## AlSiO3 [P-31m], +1% biaxial strain in the (0001) plane
GLLB-SC results
electron effective mass m*: 2.47 m_0

## orthorhombic LiSb<sub>3</sub>O<sub>4</sub>Br<sub>2</sub> [Amm2], (100) biaxial strain, ε = -2%
DFT-r2SCAN results
electron effective mass m*: 0.57 m_0

## tetragonal In<sub>2</sub>B<sub>3</sub>N<sub>5</sub> [I-4m2]
DFT-HSE06 results
electron effective mass m*: 0.30 m_0

## triclinic NaC<sub>9</sub>H<sub>7</sub>O<sub>7</sub> [P-1], [001] axis strained uniaxially by -1%
DFT-PBEsol results
remark: doubtful: two programs disagree under PBEsol
electron effective mass m*: 6.47 m_0

## triclinic Al<sub>2</sub>SbAsS<sub>6</sub>Se<sub>2</sub> [P1]
DFT-HSE06 results
electron effective mass m*: 0.82 m_0

## monoclinic Ga<sub>2</sub>Te<sub>2</sub>S<sub>3</sub> [C2/m]
TASK results
remark: doubtful
electron effective mass m*: 0.40 m_0

## tetragonal cadmium tin magnesium telluride (CdSnMg<sub>2</sub>Te<sub>4</sub>) [I-4]
AM05 results
remark: doubtful
electron effective mass m*: 0.33 m_0

## K2SF2Cl4 [I4/mmm], on the lattice of K2SeF2Cl4
DFT-HSE06 results
electron effective mass m*: 0.88 m_0

## tetragonal GeTiO<sub>3</sub> [P4mm], at p = 16 GPa
HSEsol results
electron effective mass m*: 0.34 m_0

## orthorhombic magnesium lanthanum lutetium oxide (MgLaLuO<sub>4</sub>) [Aem2], at p = 4 GPa
DFT-r2SCAN results
electron effective mass m*: 1.20 m_0

## rhombohedral lead hafnium sulfide (PbHfS<sub>3</sub>) [R3c]
GLLB-SC results
electron effective mass m*: 0.47 m_0

## cubic perovskite NaTaO<sub>3</sub>
DFT (LDA) results
remark: doubtful
electron effective mass m*: 0.38 m_0

## orthorhombic C<sub>4</sub>H<sub>10</sub>NO<sub>5</sub>Re [Pca2<sub>1</sub>], at p = 0.5 GPa
vdW-DF-cx results
remark: doubtful
electron effective mass m*: 9.18 m_0

## monoclinic Zn<sub>2</sub>Pb<sub>2</sub>GeO<sub>8</sub> [C2/m]
DFT-r2SCAN results
electron effective mass m*: 0.20 m_0

## n-butane (C<sub>4</sub>H<sub>10</sub>)
DFT-PBEsol results
electron effective mass m*: 2.13 m_0

## tetragonal copper tantalum selenide (Cu<sub>3</sub>TaSe<sub>4</sub>) [I-42m]
DFT (LDA) results
remark: doubtful
electron effective mass m*: 0.45 m_0